First-principles data

Within r2SCAN+rVV10, the reaction Si-N + HBr → Si-Br + H-N of one molecule with one Si-N bond in amorphous Hf2Si2O5N2 (at one 1.75 Å bond picked for a low transition state and as typical, with the attacked Si bonded to 2 O and 2 N, and the leaving N to 3 Si at angles of 110° and 120° to the bond, with the molecule beside it, before it reacts) (remark: a learned potential made the glass; other bonds change too) is found to have a Si(attacked)–N(leaving) distance of 1.75 Å, a distance from the molecule-derived Br to the attacked Si site of 3.52 Å, a Br(molecule)–H(transferred) distance of 1.43 Å and a distance between the leaving N and the transferred H of 4.53 Å.